First-principles data

a collision-limit estimate on ωB97M(2)//PBE0-D3(BJ) gives the gas-phase reaction HfF4(py) → HfF4 + pyridine (py: pyridine) (remark: not checked against measurements) a log10 of an upper bound on the high-pressure rate constant in s⁻¹ (200 °C) of 5.2, a log10 of an upper bound on the high-pressure rate constant in s⁻¹ (300 °C) of 7.4 and a log10 of an upper bound on the high-pressure rate constant in s⁻¹ (400 °C) of 8.9. r²SCAN+rVV10 gives rutile TiO2 with 2 Sc for Ti and 1 O vacancy in 8 formula units (lowest arrangement found, (101) film clamped to the lattice of IrO2, space group P1) (remark: not checked against measurements) an effective coordination number of Sc of 6, a largest displacement of Sc from its ideal site of 0.09 Å and a largest displacement of O from its ideal site of 0.20 Å.